Computed values

r²SCAN+D3(BJ) predicts that the Vac_O[0] defect (6-fold site) in TiMgLi2O4 (space group No. 119) (40-atom host supercell, chemical potentials taken from the elemental phases) has an E_form of 6.44 eV.
PBEsol predicts that the Vac_Ga[0] defect (site 7 of 8) in Ga40Mo8Ge (space group No. 148) (49-atom host supercell, chemical potentials taken from the elemental phases) has an E_form of 1.30 eV.
PBEsol predicts that the Vac_Sb[0] defect in Al3GaSb4 (space group No. 121) (32-atom host supercell, chemical potentials taken from the elemental phases) (remark: doubtful) has an E_form of 2.93 eV.
PBEsol predicts that the Vac_Mg[0] defect in ZnCuLaMg (space group No. 216) (32-atom host supercell, chemical potentials taken from the elemental phases) (remark: doubtful) has an E_form of 1.89 eV.
SevenNet-0 (machine-learned potential) gives the F_i[0] defect in AgScNa2F6 (space group No. 146) (30-atom host supercell, chemical potentials taken from the elemental phases) an E_form of -1.08 eV.
HSE06 gives the Y_Pt[0] defect (next to 8 Pt and 4 Y) in Pt6CrY (space group No. 123) (32-atom host supercell, chemical potentials taken from the elemental phases) (remark: doubtful: it includes the strain energy of another functional's geometry) an E_form of -0.37 eV.
HSE06 predicts that the Vac_Ti[0] defect in Ti2Mg2CaO7 (space group No. 44) (24-atom host supercell, chemical potentials taken from the elemental phases) (remark: doubtful: it includes the strain energy of another functional's geometry) has an E_form of 15.53 eV.
PBEsol predicts that the N_i[0] defect in PdMoTi2 (space group No. 225) (32-atom host supercell, chemical potentials taken from the elemental phases) has an E_form of -0.52 eV.